Calculated properties

Nb12MoO33 [No. 1] / DFT-r2SCAN / Vzz(Mo) 7.28 ×10²¹ V/m² / electric field gradient asymmetry η at the molybdenum nucleus 0.15 / size of the Mo NMR quadrupolar coupling CQ 3.88 MHz / highest nuclear quadrupole resonance frequency of molybdenum 1.16 MHz